Computed values

[r2SCAN meta-GGA] Si at the Σ11 (332)[1-10] symmetric tilt grain boundary in bcc Mo, 1.07 solute atoms per nm² (remark: this method missed its lab check): E_seg at the most stable site (reference: most stable site in bulk Mo, negative = bound) = -0.68 eV